Simulation summary

| compound | symmetry | theory | remark | energy relative to the composition-weighted average of BeAg2SiSe4 and BeNa2SiSe4 in their I-4 forms [meV/atom] |
|---|---|---|---|---|
| BeNaAgSiSe4 | I-4 | PBEsol | doubtful: the cell and its end members may not have kept one structure | 28.18 |